Calculated properties

Crystal	Symmetry	Case	Method	Remark	Result
Sc2O3	P-3m1	N substituting for O (6-fold site), 5.56% N	DFT (r2SCAN)	-	total spin moment m_s of the cell 1 μ_B; max. atomic spin moment m_s 0.531 μ_B
K3Au3Sb2	R-3m	-	DFT-PBEsol	doubtful	average high-frequency dielectric constant 11.94; long-wavelength refractive index n_∞ averaged over polarisation directions 3.455
GaAlAs2	P3m1	-	hybrid DFT (HSE06)	-	calculated maximum gap around the Fermi energy 1.671 eV; calculated gap between the highest occupied and lowest unoccupied levels 1.671 eV
In₂Al₃	P1̄	-	DFT-PBEsol	doubtful	mean density of states in a window of roughly ±0.4 eV centred on E_F 0.411 states/eV per atom
Ba2PtAuAs2	P-6m2	(11-20) surface, 8.9 Å film	DFT (r2SCAN)	-	work function 3.41 eV
PtNiCu₂	C2/m	-	EAM (force field)	-	G_H 60.95 GPa; E_Hill 164.2 GPa; Poisson's ratio (Hill) 0.347; longitudinal wave velocity of the polycrystalline aggregate 4.387 km/s; v_t (polycrystal) 2.125 km/s; elastic-constant Debye temperature T_D 313.1 K
SnSiGe₂O₈	P1̄	-	rigid-ion Morse (force field)	-	bulk modulus 270 GPa
ε-AuSn₂	-	In-on-Sn substitution (site 1 of 2), 1 in 16	vdW-DF-cx	-	mean density of states in a window of roughly ±0.4 eV centred on E_F 0.402 states/eV per atom